{"formula": "TiRuRhGe", "sg": "F4̄3m", "case": "on the lattice of MnRuRhGe", "xc": "HSE12", "calculated VBM–CBM gap [eV]": 0.00}
{"formula": "NaCaCdInBr₆", "sg": "R3", "xc": "r²SCAN+SOC", "calculated VBM–CBM gap [eV]": 2.72}
{"formula": "BClBrI", "sg": "P2₁/m", "xc": "DFT (LDA)", "calculated VBM–CBM gap [eV]": 2.97}
{"formula": "Ti₂Cu₃Ga", "sg": "P4/mmm", "case": "on the lattice of Ti2Ru3Ga", "xc": "DFT-r2SCAN", "calculated VBM–CBM gap [eV]": 0.00}
{"formula": "Ga₃Al₂BAs₆", "sg": "P3m1", "case": "-0.8% biaxial strain in the (0001) plane", "xc": "CAM-B3LYP", "calculated VBM–CBM gap [eV]": 3.42}
{"formula": "Mg₆Ti₂NbPb₃", "sg": "C2/m", "xc": "r²SCAN+rVV10", "calculated VBM–CBM gap [eV]": 0.00}
{"formula": "Ba₂Sr₂P₂O", "sg": "I4/mmm", "case": "+1% biaxial strain in the (001) plane", "xc": "evGW0@r²SCAN", "calculated VBM–CBM gap [eV]": 1.48}
{"formula": "In₂TeSe", "sg": "P4mm", "xc": "DFT-HSE06", "calculated VBM–CBM gap [eV]": 0.00}
{"formula": "InGa4As5", "sg": "I-4", "xc": "DFT-HSE06", "calculated VBM–CBM gap [eV]": 1.11, "experiment": "Ga0.8In0.2As (alloy, F-43m): band gap 1.13 eV (film, 300 K, direct, epitaxial single crystal on (100) GaAs, n = 1e17 to 1e18 cm-3, electroreflectance)"}
{"formula": "zinc-blende BeS", "sg": "F4̄3m", "case": "-1% biaxial strain in the (110) plane", "xc": "GW (G0W0@PBEsol)", "calculated VBM–CBM gap [eV]": 4.28, "experiment": "unstrained BeS (F-43m): band gap 5.5 eV"}
{"formula": "MgZnHg₂S₄", "sg": "I4̄2m", "xc": "DFT-HSE06", "calculated VBM–CBM gap [eV]": 1.83}
{"formula": "CsAuSe", "sg": "Cmcm", "xc": "DFT (LDA)", "calculated VBM–CBM gap [eV]": 1.51}